Relaxed structures from a DFT study of a Si vacancy near the interface of pseudomorphic Ge on Si(001)

They can include metastable forms and reference structures, such as a clean host or a free molecule. Learned potentials proposed many of the starting structures, and made any amorphous part.

A periodic cell (Ge120Si119), relaxed in r2SCAN:
239
Lattice="12.174 0 0 0 12.174 0 0 0 33.8162" pbc="T T T"
Ge 7.913 0.613 0.69
Ge 11.567 1.828 0.701
Ge 3.044 3.042 0.695
Ge 6.705 4.272 0.675
Ge 10.353 5.481 0.694
Ge 1.82 6.696 0.694
Ge 5.469 7.906 0.674
Ge 9.129 9.135 0.695
Ge 0.607 10.35 0.701
Ge 4.261 11.564 0.69
Ge -0.001 0.001 2.167
Ge 3.654 1.216 2.161
Ge 7.307 2.445 2.151
Ge 10.958 3.656 2.164
Ge 2.434 4.87 2.16
Ge 6.086 6.089 2.152
Ge 9.739 7.307 2.16
Ge 1.215 8.521 2.164
Ge 4.865 9.733 2.151
Ge 8.519 10.961 2.161
Ge 1.828 0.61 3.625
Ge 5.482 1.831 3.616
Ge 9.13 3.047 3.621
Ge 0.61 4.263 3.625
Ge 4.262 5.479 3.618
Ge 7.91 6.697 3.618
Ge 11.563 7.914 3.625
Ge 3.043 9.13 3.621
Ge 6.691 10.345 3.616
Ge 10.345 11.567 3.625
Ge 6.086 0.001 5.08
Ge 9.737 1.22 5.087
Ge 1.218 2.436 5.088
Ge 4.869 3.653 5.085
Ge 8.519 4.872 5.085
Ge 12.173 6.088 5.089
Ge 3.653 7.305 5.085
Ge 7.302 8.523 5.085
Ge 10.954 9.74 5.089
Ge 2.435 10.956 5.087
Ge 7.91 0.608 6.548
Ge 6.694 4.261 6.55
Ge 10.345 5.479 6.55
Ge 1.827 6.697 6.55
Ge 4.262 11.567 6.548
Ge 11.564 1.827 6.55
Ge 3.045 3.045 6.55
Ge 5.478 7.914 6.55
Ge 9.127 9.131 6.55
Ge 0.608 10.348 6.55
Ge -0.001 0.001 8.015
Ge 3.652 1.218 8.015
Ge 7.301 2.433 8.015
Ge 10.954 3.652 8.015
Ge 2.435 4.871 8.014
Ge 6.086 6.088 8.014
Ge 9.736 7.305 8.015
Ge 1.217 8.523 8.015
Ge 4.87 9.742 8.015
Ge 8.519 10.957 8.015
Ge 1.826 0.608 9.478
Ge 5.477 1.824 9.482
Ge 9.127 3.043 9.478
Ge 0.608 4.261 9.476
Ge 4.261 5.478 9.479
Ge 7.911 6.696 9.479
Ge 11.564 7.914 9.477
Ge 3.044 9.131 9.478
Ge 6.695 10.35 9.482
Ge 10.346 11.566 9.478
Ge 9.736 1.218 10.943
Ge 1.217 2.435 10.942
Ge 4.869 3.652 10.945
Ge 8.518 4.87 10.943
Ge -0.001 6.087 10.94
Ge 3.653 7.304 10.943
Ge 7.302 8.522 10.945
Ge 10.954 9.739 10.942
Ge 2.435 10.956 10.943
Ge 6.085 0 10.951
Ge 7.913 0.615 12.413
Ge 11.564 1.827 12.403
Ge 3.043 3.041 12.407
Ge 6.694 4.261 12.411
Ge 10.346 5.48 12.403
Ge 1.826 6.693 12.403
Ge 5.478 7.912 12.411
Ge 9.128 9.132 12.407
Ge 0.608 10.346 12.403
Ge 4.258 11.558 12.413
Ge 12.172 0 13.865
Ge 3.654 1.215 13.873
Ge 7.306 2.442 13.882
Ge 10.955 3.655 13.866
Ge 2.433 4.868 13.87
Ge 6.085 6.086 13.878
Ge 9.739 7.305 13.87
Ge 1.215 8.518 13.866
Ge 4.864 9.73 13.882
Ge 8.517 10.958 13.873
Ge 1.824 0.606 15.327
Ge 5.478 1.824 15.338
Ge 9.138 3.056 15.341
Ge 0.605 4.261 15.329
Ge 4.255 5.475 15.336
Ge 7.917 6.696 15.335
Ge 11.567 7.911 15.33
Ge 3.033 9.116 15.341
Ge 6.693 10.348 15.338
Ge 10.347 11.566 15.327
Ge 6.085 -0.001 16.81
Ge 9.742 1.219 16.795
Ge 1.21 2.433 16.792
Ge 4.865 3.65 16.803
Ge 8.538 4.885 16.818
Ge 12.172 6.086 16.802
Ge 3.633 7.286 16.818
Ge 7.306 8.521 16.802
Ge 10.96 9.74 16.792
Ge 2.429 10.953 16.795
Si 7.924 0.604 18.207
Si 11.565 1.823 18.207
Si 3.029 3.04 18.204
Si 6.701 4.26 18.199
Si 10.367 5.5 18.239
Si 1.804 6.668 18.24
Si 5.471 7.91 18.198
Si 9.142 9.131 18.204
Si 0.606 10.348 18.207
Si 4.247 11.567 18.208
Si 3.619 1.219 19.566
Si 7.304 2.432 19.556
Si 10.956 3.645 19.574
Si 2.398 4.823 19.608
Si 6.085 6.085 19.551
Si 9.771 7.346 19.605
Si 1.215 8.525 19.572
Si 4.867 9.739 19.554
Si 8.55 10.953 19.565
Si 12.172 12.172 19.571
Si 5.46 1.829 20.892
Si 9.127 3.045 20.926
Si 4.255 5.465 20.909
Si 7.916 6.705 20.909
Si 3.045 9.124 20.924
Si 6.709 10.342 20.892
Si 1.805 0.6 20.958
Si 0.57 4.179 21.01
Si 11.599 7.985 21.004
Si 10.366 11.569 20.957
Si 6.083 12.173 22.221
Si 9.723 1.219 22.302
Si 4.836 3.636 22.267
Si 8.504 4.874 22.266
Si -0.001 6.085 22.286
Si 3.667 7.298 22.265
Si 7.334 8.535 22.267
Si 2.446 10.949 22.3
Si 1.1 2.299 22.444
Si 11.069 9.863 22.435
Si 7.866 0.617 23.589
Si 3.009 3.006 23.634
Si 6.67 4.258 23.616
Si 10.331 5.479 23.621
Si 1.841 6.692 23.62
Si 5.501 7.916 23.615
Si 9.162 9.165 23.632
Si 4.301 11.556 23.59
Si 11.405 1.6 23.908
Si 0.758 10.558 23.891
Si 3.642 1.169 24.959
Si 7.277 2.435 24.968
Si 10.906 3.637 24.984
Si 2.424 4.855 24.978
Si 6.086 6.087 24.974
Si 9.749 7.319 24.977
Si 1.266 8.535 24.979
Si 4.897 9.74 24.968
Si 8.531 11.007 24.955
Si 10.449 11.84 26.044
Si 1.728 0.354 26.062
Si 5.458 1.809 26.328
Si 9.076 3.093 26.348
Si 0.584 4.232 26.313
Si 4.26 5.459 26.325
Si 7.912 6.718 26.325
Si 11.589 7.946 26.31
Si 3.094 9.087 26.346
Si 6.717 10.368 26.327
Si 1.168 2.276 27.512
Si 11.01 9.909 27.502
Si 9.725 1.245 27.639
Si 2.451 10.936 27.64
Si 6.088 0.002 27.684
Si 4.853 3.63 27.677
Si 8.49 4.907 27.7
Si 0 6.09 27.669
Si 3.682 7.273 27.698
Si 7.322 8.548 27.677
Si 2.986 2.966 28.947
Si 9.191 9.217 28.941
Si 7.917 0.612 29.023
Si 11.563 1.817 28.99
Si 6.672 4.264 29.046
Si 10.348 5.494 29.03
Si 1.826 6.686 29.03
Si 5.501 7.915 29.045
Si 0.611 10.363 28.988
Si 4.259 11.566 29.024
Si 2.413 4.819 30.343
Si 9.762 7.362 30.339
Si 0 0.003 30.37
Si 3.639 1.211 30.377
Si 7.308 2.438 30.387
Si 10.966 3.65 30.367
Si 6.087 6.09 30.405
Si 1.207 8.529 30.366
Si 4.866 9.741 30.387
Si 8.535 10.967 30.376
Si 1.818 0.607 31.746
Si 5.473 1.826 31.739
Si 9.142 3.045 31.739
Si 0.606 4.255 31.744
Si 4.24 5.456 31.726
Si 7.935 6.724 31.723
Si 11.568 7.924 31.743
Si 3.032 9.134 31.738
Si 6.702 10.352 31.738
Si 10.356 11.571 31.746
Si 6.087 0.002 33.098
Si 9.743 1.222 33.105
Si 1.216 2.433 33.107
Si 4.868 3.651 33.1
Si 8.54 4.886 33.084
Si -0.001 6.09 33.095
Si 3.634 7.293 33.084
Si 7.306 8.527 33.1
Si 10.957 9.745 33.107
Si 2.43 10.956 33.105

A periodic cell (Ge120Si119), relaxed in HSE06:
239
Lattice="12.174 0 0 0 12.174 0 0 0 33.8162" pbc="T T T"
Ge 7.913 0.613 0.67
Ge 11.566 1.827 0.682
Ge 3.045 3.041 0.675
Ge 6.706 4.273 0.652
Ge 10.354 5.481 0.674
Ge 1.819 6.695 0.674
Ge 5.467 7.903 0.652
Ge 9.128 9.135 0.675
Ge 0.607 10.349 0.682
Ge 4.26 11.563 0.669
Ge 3.654 1.214 2.144
Ge 7.308 2.445 2.133
Ge 10.958 3.655 2.148
Ge 2.434 4.869 2.143
Ge 6.086 6.088 2.134
Ge 9.739 7.307 2.143
Ge 1.214 8.52 2.148
Ge 4.865 9.73 2.133
Ge 8.519 10.961 2.144
Ge -0.001 0.001 2.152
Ge 1.828 0.609 3.613
Ge 5.482 1.831 3.602
Ge 9.129 3.046 3.608
Ge 0.61 4.262 3.613
Ge 4.263 5.478 3.605
Ge 7.91 6.697 3.605
Ge 11.562 7.913 3.613
Ge 3.044 9.129 3.608
Ge 6.691 10.344 3.602
Ge 10.345 11.566 3.613
Ge 6.086 0.001 5.07
Ge 9.737 1.22 5.078
Ge 1.218 2.435 5.08
Ge 4.87 3.653 5.075
Ge 8.519 4.872 5.076
Ge -0.001 6.088 5.08
Ge 3.654 7.304 5.076
Ge 7.303 8.523 5.075
Ge 10.954 9.74 5.08
Ge 2.436 10.955 5.078
Ge 7.91 0.607 6.543
Ge 11.564 1.827 6.545
Ge 3.045 3.045 6.545
Ge 6.694 4.261 6.544
Ge 10.345 5.479 6.544
Ge 1.827 6.697 6.544
Ge 5.478 7.914 6.545
Ge 9.127 9.13 6.545
Ge 0.609 10.348 6.545
Ge 4.263 11.567 6.543
Ge -0.001 0 8.014
Ge 3.653 1.218 8.013
Ge 7.301 2.433 8.013
Ge 10.954 3.652 8.013
Ge 2.435 4.871 8.013
Ge 6.086 6.088 8.012
Ge 9.737 7.304 8.013
Ge 1.218 8.523 8.013
Ge 4.871 9.742 8.013
Ge 8.52 10.957 8.013
Ge 1.826 0.609 9.48
Ge 5.477 1.824 9.484
Ge 9.127 3.044 9.48
Ge 0.608 4.261 9.478
Ge 4.261 5.478 9.481
Ge 7.911 6.696 9.481
Ge 11.564 7.914 9.479
Ge 3.045 9.131 9.48
Ge 6.696 10.35 9.485
Ge 10.346 11.566 9.48
Ge 9.736 1.219 10.949
Ge 1.218 2.435 10.947
Ge 8.518 4.87 10.949
Ge -0.001 6.087 10.946
Ge 3.654 7.305 10.95
Ge 10.954 9.739 10.947
Ge 2.436 10.956 10.949
Ge 6.086 0 10.958
Ge 4.869 3.653 10.951
Ge 7.303 8.522 10.951
Ge 7.913 0.616 12.424
Ge 11.564 1.828 12.412
Ge 3.043 3.041 12.417
Ge 6.694 4.262 12.421
Ge 10.346 5.481 12.412
Ge 1.826 6.693 12.412
Ge 5.479 7.912 12.421
Ge 9.129 9.133 12.417
Ge 0.608 10.347 12.412
Ge 4.259 11.558 12.424
Ge -0.001 0 13.877
Ge 3.655 1.216 13.886
Ge 7.308 2.444 13.897
Ge 10.955 3.656 13.879
Ge 2.433 4.868 13.883
Ge 6.086 6.087 13.893
Ge 9.739 7.306 13.883
Ge 1.216 8.519 13.879
Ge 4.864 9.73 13.897
Ge 8.517 10.959 13.886
Ge 1.824 0.606 15.344
Ge 0.604 4.262 15.346
Ge 11.568 7.912 15.346
Ge 10.348 11.568 15.344
Ge 5.479 1.825 15.356
Ge 9.139 3.06 15.36
Ge 4.255 5.476 15.354
Ge 7.917 6.698 15.354
Ge 3.033 9.115 15.36
Ge 6.693 10.35 15.356
Ge 6.086 0 16.832
Ge 9.743 1.221 16.815
Ge 1.21 2.433 16.811
Ge 4.866 3.651 16.825
Ge 8.542 4.891 16.841
Ge 12.173 6.087 16.822
Ge 3.63 7.284 16.841
Ge 7.306 8.523 16.824
Ge 10.962 9.741 16.811
Ge 2.428 10.954 16.815
Si 7.926 0.605 18.23
Si 11.565 1.825 18.229
Si 3.027 3.042 18.225
Si 6.704 4.262 18.22
Si 5.468 7.911 18.22
Si 9.144 9.132 18.225
Si 0.607 10.349 18.229
Si 4.245 11.569 18.23
Si 10.37 5.508 18.267
Si 1.802 6.666 18.267
Si -0.001 0 19.59
Si 3.616 1.221 19.584
Si 7.307 2.434 19.574
Si 10.957 3.647 19.593
Si 2.394 4.818 19.632
Si 6.086 6.087 19.568
Si 9.777 7.355 19.631
Si 1.215 8.527 19.593
Si 4.865 9.74 19.574
Si 8.555 10.953 19.584
Si 5.46 1.833 20.903
Si 9.13 3.048 20.943
Si 4.255 5.465 20.922
Si 7.917 6.708 20.922
Si 3.042 9.125 20.942
Si 6.712 10.341 20.903
Si 1.803 0.601 20.977
Si 0.566 4.172 21.036
Si 11.606 8 21.035
Si 10.369 11.572 20.977
Si 6.085 0 22.221
Si 9.718 1.218 22.315
Si 4.833 3.636 22.276
Si 8.502 4.876 22.275
Si -0.001 6.087 22.298
Si 3.67 7.298 22.275
Si 7.339 8.538 22.276
Si 2.453 10.954 22.314
Si 1.09 2.286 22.474
Si 11.082 9.885 22.471
Si 7.859 0.619 23.591
Si 3.005 3.005 23.642
Si 6.667 4.258 23.621
Si 10.33 5.477 23.626
Si 1.842 6.697 23.626
Si 5.505 7.916 23.621
Si 9.167 9.168 23.641
Si 4.311 11.555 23.591
Si 11.379 1.58 23.945
Si 0.789 10.591 23.941
Si 3.646 1.164 24.952
Si 7.271 2.435 24.969
Si 10.897 3.637 24.991
Si 2.422 4.856 24.98
Si 6.086 6.088 24.977
Si 9.751 7.318 24.98
Si 1.275 8.537 24.99
Si 4.901 9.74 24.969
Si 8.526 11.011 24.951
Si 1.726 0.307 26.015
Si 10.447 11.873 26.009
Si 5.455 1.805 26.326
Si 9.067 3.099 26.349
Si 0.581 4.228 26.307
Si 4.261 5.455 26.323
Si 7.912 6.721 26.323
Si 11.592 7.948 26.306
Si 3.105 9.077 26.349
Si 6.719 10.37 26.326
Si 1.158 2.253 27.479
Si 11.016 9.925 27.476
Si 9.72 1.252 27.63
Si 2.453 10.925 27.63
Si 6.087 0.001 27.679
Si 4.851 3.626 27.671
Si 8.486 4.912 27.698
Si -0.001 6.088 27.662
Si 3.687 7.265 27.697
Si 7.322 8.55 27.671
Si 2.977 2.951 28.921
Si 9.197 9.226 28.919
Si 7.918 0.611 29.01
Si 11.563 1.814 28.973
Si 6.668 4.263 29.038
Si 10.347 5.495 29.02
Si 1.826 6.681 29.02
Si 5.504 7.913 29.038
Si 0.611 10.363 28.972
Si 4.256 11.565 29.01
Si 10.969 3.649 30.349
Si 2.41 4.808 30.32
Si 9.764 7.369 30.319
Si 1.204 8.528 30.348
Si -0.001 0.001 30.353
Si 3.638 1.209 30.361
Si 7.31 2.437 30.371
Si 6.086 6.088 30.395
Si 4.863 9.739 30.371
Si 8.536 10.967 30.36
Si 1.817 0.605 31.727
Si 5.473 1.825 31.718
Si 9.144 3.044 31.719
Si 0.606 4.252 31.725
Si 4.236 5.45 31.703
Si 7.938 6.726 31.703
Si 11.567 7.924 31.724
Si 3.029 9.132 31.719
Si 6.701 10.351 31.717
Si 10.356 11.571 31.727
Si 6.087 0.001 33.075
Si 9.744 1.221 33.084
Si 1.216 2.431 33.086
Si 4.868 3.649 33.078
Si 8.543 4.888 33.06
Si 0 6.088 33.073
Si 3.63 7.288 33.06
Si 7.305 8.527 33.078
Si 10.957 9.745 33.086
Si 2.429 10.954 33.084

A periodic cell (Ge120Si119, charge -1, net moment 1 μB), relaxed in HSE06:
239
Lattice="12.174 0 0 0 12.174 0 0 0 33.8162" pbc="T T T"
Ge 7.897 0.594 0.668
Ge 11.553 1.809 0.68
Ge 3.028 3.024 0.677
Ge 6.687 4.243 0.663
Ge 10.342 5.459 0.676
Ge 1.811 6.675 0.673
Ge 5.455 7.881 0.656
Ge 9.113 9.116 0.672
Ge 0.594 10.332 0.679
Ge 4.245 11.547 0.673
Ge 3.642 1.2 2.147
Ge 7.295 2.422 2.141
Ge 10.95 3.638 2.15
Ge 2.425 4.854 2.146
Ge 6.079 6.07 2.137
Ge 9.73 7.291 2.141
Ge 1.208 8.505 2.144
Ge 4.855 9.714 2.133
Ge 8.509 10.945 2.141
Ge 12.164 12.159 2.15
Ge 1.817 0.598 3.613
Ge 5.47 1.816 3.608
Ge 9.12 3.034 3.609
Ge 0.601 4.252 3.615
Ge 4.254 5.467 3.607
Ge 7.904 6.685 3.605
Ge 11.555 7.903 3.609
Ge 3.034 9.119 3.608
Ge 6.681 10.332 3.601
Ge 10.335 11.556 3.61
Ge 9.732 1.211 5.078
Ge 1.213 2.428 5.081
Ge 4.865 3.644 5.077
Ge 8.516 4.863 5.076
Ge 12.168 6.081 5.079
Ge 3.649 7.296 5.077
Ge 7.299 8.514 5.074
Ge 10.95 9.732 5.077
Ge 2.43 10.948 5.078
Ge 6.08 12.163 5.073
Ge 7.905 0.604 6.543
Ge 11.559 1.824 6.546
Ge 3.04 3.042 6.547
Ge 6.691 4.258 6.545
Ge 10.341 5.476 6.545
Ge 1.822 6.694 6.545
Ge 5.474 7.911 6.545
Ge 9.124 9.128 6.543
Ge 0.603 10.345 6.545
Ge 4.256 11.563 6.545
Ge -0.001 0.001 8.014
Ge 3.653 1.218 8.014
Ge 7.302 2.434 8.012
Ge 10.954 3.652 8.014
Ge 2.434 4.871 8.014
Ge 6.086 6.088 8.013
Ge 9.737 7.305 8.012
Ge 1.217 8.523 8.013
Ge 4.871 9.741 8.014
Ge 8.52 10.957 8.013
Ge 1.826 0.614 9.481
Ge 5.478 1.832 9.483
Ge 9.128 3.049 9.481
Ge 0.608 4.266 9.48
Ge 4.261 5.484 9.482
Ge 7.911 6.701 9.481
Ge 11.564 7.918 9.479
Ge 3.044 9.136 9.48
Ge 6.696 10.356 9.483
Ge 10.346 11.572 9.48
Ge 9.742 1.227 10.95
Ge 1.222 2.443 10.95
Ge 0.002 6.095 10.947
Ge 3.657 7.313 10.949
Ge 7.307 8.53 10.95
Ge 10.959 9.748 10.947
Ge 2.441 10.965 10.949
Ge 6.094 0.012 10.955
Ge 4.874 3.661 10.952
Ge 8.523 4.878 10.95
Ge 7.919 0.629 12.424
Ge 11.569 1.841 12.416
Ge 3.048 3.055 12.419
Ge 6.698 4.275 12.422
Ge 10.35 5.493 12.416
Ge 1.829 6.707 12.412
Ge 5.483 7.926 12.418
Ge 9.133 9.146 12.415
Ge 0.612 10.361 12.412
Ge 4.266 11.576 12.419
Ge 0.009 0.015 13.879
Ge 3.665 1.231 13.886
Ge 7.319 2.46 13.897
Ge 10.964 3.671 13.884
Ge 2.439 4.885 13.883
Ge 6.093 6.105 13.891
Ge 9.745 7.323 13.883
Ge 1.225 8.536 13.878
Ge 4.878 9.752 13.889
Ge 8.529 10.973 13.885
Ge 1.834 0.627 15.345
Ge 11.575 7.934 15.345
Ge 3.047 9.147 15.347
Ge 10.358 11.587 15.346
Ge 5.491 1.843 15.355
Ge 9.147 3.08 15.365
Ge 0.614 4.283 15.351
Ge 4.262 5.499 15.351
Ge 7.922 6.721 15.354
Ge 6.705 10.368 15.354
Ge 6.104 0.019 16.83
Ge 9.756 1.241 16.818
Ge 1.226 2.455 16.814
Ge 4.879 3.675 16.817
Ge 8.55 4.918 16.842
Ge 0.01 6.114 16.821
Ge 3.65 7.325 16.825
Ge 7.319 8.548 16.829
Ge 10.975 9.763 16.814
Ge 2.443 10.976 16.815
Si 7.94 0.627 18.234
Si 11.579 1.852 18.23
Si 3.05 3.066 18.223
Si 6.711 4.288 18.219
Si 1.824 6.72 18.243
Si 5.48 7.941 18.223
Si 9.158 9.16 18.231
Si 0.62 10.378 18.23
Si 4.265 11.589 18.226
Si 10.378 5.542 18.265
Si 0.016 0.028 19.593
Si 3.646 1.24 19.581
Si 7.322 2.462 19.571
Si 10.968 3.683 19.582
Si 2.429 4.881 19.588
Si 6.1 6.116 19.569
Si 9.794 7.389 19.643
Si 1.225 8.559 19.597
Si 4.875 9.767 19.584
Si 8.573 10.979 19.594
Si 5.488 1.846 20.912
Si 9.144 3.065 20.937
Si 4.269 5.496 20.921
Si 7.93 6.732 20.926
Si 6.727 10.363 20.911
Si 1.829 0.642 20.964
Si 0.607 4.262 20.965
Si 3.045 9.164 20.954
Si 10.385 11.612 20.988
Si 11.617 8.052 21.054
Si 6.135 0.02 22.248
Si 9.785 1.272 22.325
Si 4.858 3.66 22.273
Si 8.52 4.896 22.27
Si 0.006 6.123 22.289
Si 3.67 7.323 22.28
Si 7.35 8.557 22.285
Si 2.451 10.994 22.332
Si 1.133 2.412 22.361
Si 11.094 9.938 22.503
Si 7.933 0.623 23.615
Si 3.022 3.03 23.615
Si 6.69 4.265 23.618
Si 10.342 5.499 23.626
Si 1.838 6.72 23.634
Si 5.51 7.926 23.626
Si 4.332 11.57 23.59
Si 9.172 9.191 23.659
Si 11.558 1.665 23.82
Si 0.794 10.667 24.004
Si 3.608 1.165 24.939
Si 10.921 3.632 24.932
Si 7.275 2.428 24.967
Si 2.419 4.861 24.973
Si 6.088 6.086 24.976
Si 9.748 7.327 24.979
Si 1.249 8.558 25.001
Si 4.884 9.74 24.977
Si 8.544 11.001 25.009
Si 1.639 0.261 25.93
Si 10.472 11.68 26.165
Si 5.436 1.789 26.308
Si 9.106 3.041 26.32
Si 0.574 4.208 26.291
Si 4.258 5.444 26.318
Si 7.916 6.697 26.325
Si 11.581 7.92 26.329
Si 6.706 10.35 26.328
Si 3.087 9.065 26.354
Si 1.126 2.211 27.44
Si 9.709 1.178 27.631
Si 10.946 9.81 27.593
Si 2.404 10.92 27.604
Si 4.838 3.605 27.661
Si 8.497 4.858 27.673
Si 12.165 6.052 27.659
Si 3.671 7.247 27.697
Si 7.304 8.519 27.678
Si 6.063 12.157 27.675
Si 2.95 2.919 28.893
Si 7.896 0.593 29.013
Si 11.544 1.78 28.964
Si 6.666 4.234 29.022
Si 10.335 5.46 29.02
Si 1.812 6.656 29.019
Si 5.485 7.887 29.039
Si 9.15 9.141 28.993
Si 0.593 10.321 28.989
Si 4.218 11.546 28.991
Si 10.957 3.614 30.345
Si 2.395 4.775 30.307
Si 3.618 1.19 30.35
Si 7.288 2.413 30.375
Si 6.076 6.056 30.387
Si 9.732 7.3 30.361
Si 1.198 8.497 30.361
Si 4.84 9.723 30.362
Si 8.508 10.942 30.368
Si 12.16 12.148 30.352
Si 1.803 0.584 31.724
Si 5.449 1.806 31.716
Si 9.128 3.018 31.718
Si 0.593 4.226 31.72
Si 4.221 5.419 31.693
Si 7.909 6.677 31.729
Si 11.553 7.893 31.73
Si 3.021 9.106 31.725
Si 6.675 10.332 31.72
Si 10.338 11.547 31.725
Si 9.73 1.198 33.083
Si 1.203 2.409 33.084
Si 4.851 3.627 33.08
Si 8.524 4.848 33.077
Si 12.164 6.061 33.076
Si 3.625 7.261 33.057
Si 7.286 8.504 33.078
Si 10.943 9.722 33.084
Si 2.417 10.935 33.082
Si 6.066 12.157 33.076
